formula, symmetry, case, functional, result, measured
(1 0 1) CaAuGa surface, #62, -, DFT (r2SCAN), electron work function 3.0 eV, -
In7GaAs8, #216, -, r²SCAN+rVV10, LTC in the direction of easiest heat flow at 300 K from the phonon Boltzmann equation at the r2SCAN level 17.34 W m⁻¹ K⁻¹, -
ThRu2B2, #70, -, DFT (r2SCAN), mean atomic volume 15 Å³ per atom, -
(20-21) CaNiZn surface, #189, spin-unpolarized, DFT (r2SCAN), surface energy σ 0.9 J m-2, -
FeNiPt2, #123, -, DFT (r2SCAN), ρ_calc 15.49 g cm⁻³; energy relative to the most stable decomposition products -25 meV atom⁻¹; E_coh per atom 5.47 eV/atom; DOS at the Fermi level 0.54 per eV per atom, density 15.39 g/cm³ (ferronickelplatinum)
D019 Ti3In, P63/mmc, -, "r²SCAN, with independent particles", "film extinction coefficient at 193 nm 2.11; film refractive index at 193 nm 1.88; layer thickness d (OD = 3, λ = 193 nm) 50 nm", -
(1 0 0) CaZnSi3O8 surface, #2, -, DFT (r2SCAN), surface energy σ 0.8 J m-2, -
RbNaTe, P4/nmm, (001) surface, r²SCAN+rVV10, VBM depth below vacuum 3.3 eV, -
potassium nitrate phase IV, #62, -, r²SCAN+rVV10, calculated band-gap energy 3.4 eV, -
Lu3SeS2, #164, -, isotropic Eliashberg theory in r²SCAN, T_c obtained from the isotropic Eliashberg equations with the r²SCAN functional 5.6 K, -
Y7Rh3, #186, -, DFT (r2SCAN), site magnetic moment (max.) 0.07 μ_B; magnetic polarization J 0.01 T; spin polarization ratio at the Fermi energy (absolute value) 8 %, -
AlSiAs, #160, temperature: 300, Boltzmann equation in the hybrid HSE06, "average κ_L at 300 K (HSE06, BTE) 60.03 W m⁻¹ K⁻¹; min. principal κ_L (300 K, BTE, HSE06) 42.90 W m⁻¹ K⁻¹; κ_L,max/κ_L,min at 300 K (HSE06, BTE) 1.60; mode-averaged relative phonon linewidth ⟨Γ/ω⟩ (HSE06 + BTE, 300 K) 0.32 %; coherence fraction κ_C/κ_L at 300 K (HSE06, BTE) 0.10 %", -